With r²SCAN, we obtain for Ce2Pd2In in P4/mbm (remark: doubtful) a spin polarization near EF of 59.76 %.